DFT results

formula  case  theory  remark  mean formation energy per adsorbate at 2.5 per nm², against Al(s) [eV]
Al-covered Mo(111) surface (atomic Al adlayer)  in-plane cell area 1.2 nm²  r2SCAN+rVV10//rev-vdW-DF2  not checked against measurements; lies above a mixture of thinner and denser layers in rev-vdW-DF2  -1.45